DFT results

[r2SCAN+SOC] Au2Pd, (001) surface slab, t ≈ 12 Å, outermost Au atoms replaced with Li: average DOS within approximately ±0.2 eV of the Fermi level = 0.302 states/eV per atom